{"formula": "tungsten molybdenum chromium carbide (WMoCrC3)", "sg": "P3m1", "case": "neutral W_Mo, 24-atom cell, from the pure elements", "xc": "DFT-HSE06", "remark": "doubtful: it includes the strain energy of another functional's geometry", "defect formation energy [eV]": -0.06}
{"formula": "strontium platinum silicide (Sr2Pt4Si3)", "sg": "C2", "case": "neutral Sr_Pt (4-fold site), 36-atom cell, from the pure elements", "xc": "AM05", "remark": "doubtful: it includes the strain energy of another functional's geometry", "defect formation energy [eV]": 2.02}